DFT results

MACE-MPA-0 (machine-learned potential) run on Al6PdCa in P4/mmm, no. 123 finished: c44 = 39.39 GPa, Poisson's ratio ν_H in the Hill approximation = 0.299, v_L (polycrystal) = 6.067 km/s, transverse sound velocity v_t of the polycrystalline aggregate = 3.249 km/s, elastic Debye temperature θ_D = 401.7 K
MACE-MPA-0 (machine-learned potential) run on Ca2In2O5 in I-42m finished: c44 = 23.23 GPa, Poisson's ratio ν_H in the Hill approximation = 0.376, v_L (polycrystal) = 5.241 km/s, transverse sound velocity v_t of the polycrystalline aggregate = 2.337 km/s, elastic Debye temperature θ_D = 316.2 K
EAM (force field) run on Mo5W3 in P4mm, no. 99 finished: c44 = 127.2 GPa, Poisson's ratio ν_H in the Hill approximation = 0.296, v_L (polycrystal) = 5.848 km/s, transverse sound velocity v_t of the polycrystalline aggregate = 3.148 km/s, elastic Debye temperature θ_D = 417.0 K
SevenNet-l3i5 (machine-learned potential) run on InCdVBr6 in P312 finished: c44 = 6.88 GPa, Poisson's ratio ν_H in the Hill approximation = 0.308, v_L (polycrystal) = 2.437 km/s, transverse sound velocity v_t of the polycrystalline aggregate = 1.283 km/s, elastic Debye temperature θ_D = 133.3 K
PET-MAD-S 1.6 (machine-learned potential) run on MgScPt2Ga2 in P-3m1 finished: c44 = 35.23 GPa, Poisson's ratio ν_H in the Hill approximation = 0.324, v_L (polycrystal) = 4.147 km/s, transverse sound velocity v_t of the polycrystalline aggregate = 2.117 km/s, elastic Debye temperature θ_D = 276.9 K
PET-MAD-S 1.6 (machine-learned potential) run on GaTaHfC in P-3m1, no. 164 finished: c44 = 126.7 GPa, Poisson's ratio ν_H in the Hill approximation = 0.229, v_L (polycrystal) = 4.995 km/s, transverse sound velocity v_t of the polycrystalline aggregate = 2.961 km/s, elastic Debye temperature θ_D = 394.5 K
PBEsol run on TaNbMoNi in F-43m finished: c44 = 86.58 GPa, direction-averaged Drude plasma frequency = 5.588 eV, direction-averaged ρλ = 6.400 10⁻¹⁶ Ω m², Poisson's ratio ν_H in the Hill approximation = 0.364, v_L (polycrystal) = 5.189 km/s, transverse sound velocity v_t of the polycrystalline aggregate = 2.402 km/s
PET-OMat-S+D3(BJ) (machine-learned potential) run on LuLaO3 in P-6m2, no. 187 finished: c44 = 22.43 GPa, Poisson's ratio ν_H in the Hill approximation = 0.360, v_L (polycrystal) = 4.995 km/s, transverse sound velocity v_t of the polycrystalline aggregate = 2.333 km/s, elastic Debye temperature θ_D = 289.6 K
SevenNet-0 (machine-learned potential) run on NbTiC in R-3m, no. 166 finished: c44 = 39.74 GPa, Poisson's ratio ν_H in the Hill approximation = 0.307, v_L (polycrystal) = 6.139 km/s, transverse sound velocity v_t of the polycrystalline aggregate = 3.238 km/s, elastic Debye temperature θ_D = 448.1 K
PET-MAD-S 1.6 (machine-learned potential) run on AlIn6Sb7 in I-4m2, no. 119 finished: c44 = 29.83 GPa, Poisson's ratio ν_H in the Hill approximation = 0.286, empirically estimated Vickers hardness = 3.360 GPa, v_L (polycrystal) = 3.693 km/s, transverse sound velocity v_t of the polycrystalline aggregate = 2.021 km/s, elastic Debye temperature θ_D = 206.8 K
SevenNet-0 (machine-learned potential) run on Au4ZrMg2Ge in P4/mmm, no. 123 finished: c44 = 21.56 GPa, Poisson's ratio ν_H in the Hill approximation = 0.425, v_L (polycrystal) = 3.459 km/s, transverse sound velocity v_t of the polycrystalline aggregate = 1.248 km/s, elastic Debye temperature θ_D = 158.9 K
PET-MAD-S 1.6 (machine-learned potential) run on K5CuO2Te in P4/mmm finished: c44 = 6.97 GPa, Poisson's ratio ν_H in the Hill approximation = 0.311, v_L (polycrystal) = 3.839 km/s, transverse sound velocity v_t of the polycrystalline aggregate = 2.009 km/s, elastic Debye temperature θ_D = 219.1 K
PET-OMat-S (machine-learned potential) run on MoGe2C3 in P3m1, no. 156 finished: c44 = 74.13 GPa, Poisson's ratio ν_H in the Hill approximation = 0.278, v_L (polycrystal) = 6.967 km/s, transverse sound velocity v_t of the polycrystalline aggregate = 3.866 km/s, elastic Debye temperature θ_D = 552.6 K
Stillinger-Weber (force field) run on Zn2SeTe in P3m1, no. 156 finished: c44 = 23.93 GPa, Poisson's ratio ν_H in the Hill approximation = 0.320, v_L (polycrystal) = 4.558 km/s, transverse sound velocity v_t of the polycrystalline aggregate = 2.344 km/s, elastic Debye temperature θ_D = 265.2 K
MACE-MPA-0 (machine-learned potential) run on InRbO2 in R3m, no. 160 finished: c44 = 20.99 GPa, Poisson's ratio ν_H in the Hill approximation = 0.304, v_L (polycrystal) = 4.709 km/s, transverse sound velocity v_t of the polycrystalline aggregate = 2.499 km/s, elastic Debye temperature θ_D = 327.4 K
PET-OMat-S (machine-learned potential) run on Zn3BeMg2Te6 in P3m1, no. 156 finished: c44 = 15.18 GPa, Poisson's ratio ν_H in the Hill approximation = 0.306, v_L (polycrystal) = 3.669 km/s, transverse sound velocity v_t of the polycrystalline aggregate = 1.940 km/s, elastic Debye temperature θ_D = 207.8 K